{"formula": "Ga1 Ir1 Nb14", "sg": "Cmmm, no. 65", "xc": "r2SCAN", "CIELAB lightness L*": 83, "CIE a*": 1, "b* (CIELAB color)": 6, "CIELAB chroma": 6}
{"formula": "H1 N1 Pa2 Se2", "sg": "Ibam, no. 72", "xc": "r2SCAN", "μ_0M_s [T]": 0.21, "DOS spin polarization at E_F [%]": 75}
{"formula": "PdPt2Cu2", "sg": "Cmmm", "xc": "r2SCAN", "mean ε2 over 800–2500 nm (interband only, no Drude term)": 48}
{"formula": "Au2 La5 O2", "sg": "Fmmm, no. 69", "xc": "r2SCAN+rVV10", "La–O nearest-neighbor distance [Å]": 2.36, "La–Au nearest-neighbor distance [Å]": 2.95}
{"formula": "half-Heusler LuNiSb", "sg": "F-43m, no. 216", "xc": "GW (G₀W₀@r2SCAN)", "spectral weight of the quasiparticle peak at the VBM": 0.77, "renormalisation factor Z at the conduction-band minimum": 0.72}
{"formula": "Hf4MoPd", "sg": "P4/mmm", "xc": "r2SCAN", "product of resistivity and electron mean free path along the least favourable axis [×10⁻¹⁶ Ω m²]": 16.7}
{"formula": "Ag1 La1 Sr1 Te3", "sg": "Pnma, no. 62", "xc": "HSE06", "calculated min. direct gap [eV]": 1.61, "calculated band gap in the presence of spin-orbit coupling [eV]": 1.37, "calculated direct band gap with SOC [eV]": 1.37}
{"formula": "Y8Sn3GeTe4", "sg": "R-3m", "xc": "r2SCAN+rVV10", "product of resistivity and electron mean free path along the least favourable axis [×10⁻¹⁶ Ω m²]": 111}
{"formula": "Ba3CrS5", "sg": "P63/mcm", "xc": "r2SCAN+rVV10", "bare plasma frequency ω_pl [eV]": 2.64, "Fermi-surface rms average of v_F [×10⁵ m/s]": 10.0, "resistivity–mean free path product (ρλ) [×10⁻¹⁶ Ω m²]": 70.3, "minimum unscreened plasma frequency [eV]": 0.03, "highest plasma frequency ω_p in any direction [eV]": 4.58, "product of resistivity and electron mean free path along the most favourable axis [×10⁻¹⁶ Ω m²]": 23.4}
{"formula": "Ru2 Si1 Zr1", "sg": "Fm-3m, no. 225", "xc": "r2SCAN", "VB1–VB2 splitting [eV]": 0.00}
{"formula": "Ge3 La4", "sg": "I-43d, no. 220", "xc": "r2SCAN", "cell volume per atom [Å3/atom]": 29.6}
{"formula": "BaMgIn3", "sg": "I-4m2", "xc": "r2SCAN", "compression modulus [GPa]": 40}